Task: estimate the PBEsol result for monoclinic Al2B4As3PSb2 in Cm.
Answer: Vickers hardness HV from an empirical formula 10.46 GPa, vL (polycrystal) 6.394 km s⁻¹, polycrystalline shear wave velocity 3.852 km s⁻¹ and ΘD (elastic) 486.8 K

Q: What does LDA give for cubic Al3GaAs4 in P-43m?
A: The Vickers hardness HV from an empirical formula is 6.570 GPa, the vL (polycrystal) is 5.617 km s⁻¹, the polycrystalline shear wave velocity is 3.222 km s⁻¹ and the ΘD (elastic) is 378.5 K.

Q: What does PBEsol give for Al2InGaP3Sb in Amm2?
A: The Vickers hardness HV from an empirical formula is 5.702 GPa, the vL (polycrystal) is 5.514 km s⁻¹, the polycrystalline shear wave velocity is 3.072 km s⁻¹ and the ΘD (elastic) is 355.5 K.

Q: What does SevenNet-l3i5 (machine-learned potential) give for cubic SnGe4SiN8 in F-43m?
A: The Vickers hardness HV from an empirical formula is 17.71 GPa.

Task: estimate the PBEsol result for triclinic InAlGa2P2Sb2 in P1.
Answer: Vickers hardness HV from an empirical formula 5.273 GPa, vL (polycrystal) 4.779 km s⁻¹, polycrystalline shear wave velocity 2.695 km s⁻¹ and ΘD (elastic) 303.9 K

Task: estimate the MACE-MPA-0 (machine-learned potential) result for SiC2N4 in Pn-3m.
Answer: Vickers hardness HV from an empirical formula 1.159 GPa, vL (polycrystal) 10.11 km s⁻¹, polycrystalline shear wave velocity 2.521 km s⁻¹ and ΘD (elastic) 309.4 K

Task: estimate the PBEsol result for triclinic InAl2GaP2Sb2 in P1.
Answer: Vickers hardness HV from an empirical formula 5.135 GPa, vL (polycrystal) 4.962 km s⁻¹, polycrystalline shear wave velocity 2.770 km s⁻¹ and ΘD (elastic) 312.0 K

Task: estimate the PBEsol result for Al2In2AsSb3 in C2.
Answer: Vickers hardness HV from an empirical formula 3.969 GPa, vL (polycrystal) 4.164 km s⁻¹, polycrystalline shear wave velocity 2.293 km s⁻¹ and ΘD (elastic) 244.7 K

Q: What does PBEsol give for monoclinic Al3AsP2 in Cc?
A: The Vickers hardness HV from an empirical formula is 6.586 GPa, the vL (polycrystal) is 7.025 km s⁻¹, the polycrystalline shear wave velocity is 3.920 km s⁻¹ and the ΘD (elastic) is 469.2 K.

Task: estimate the GFN1-xTB (tight binding) result for cubic Ge7C in P-43m.
Answer: Vickers hardness HV from an empirical formula 5.513 GPa, vL (polycrystal) 5.107 km s⁻¹, polycrystalline shear wave velocity 2.680 km s⁻¹ and ΘD (elastic) 322.2 K